## Mg2ScMoO6 (C2/m)
DFT-PBEsol results
magnetic moment: 0.10 μB/atom

## MoPtS<sub>6</sub>Ti (No. 156)
PET-OMat-S (machine-learned potential) results
remark: doubtful: it includes the strain energy of another functional's geometry
formation energy: -0.71 eV/atom

## Zr2Ta2C3 (C2/m)
r²SCAN+rVV10 results
formation energy: -0.90 eV/atom

## TlZr<sub>5</sub> (No. 189)
DFT-PBEsol results
volume: 22.3 Å³/atom